Simulation summary

1. GeSiC2 in Ama2, (100) face, thickness t = 5.3 Å: r²SCAN E_surf 0.46 J/m^2